[MACE-MPA-0 (machine-learned potential)] MgCoO2 (P3m1) (remark: not the ground state): bulk modulus = 133 GPa
[LDA] HfCo6Si2Ge4 (P-6m2): formation energy = -0.52 eV per atom